Computed values

## In₂Al₃P₂Sb₃ [No. 160], 0.5 GPa
HSE results
cell volume per atom: 28 Å^3/atom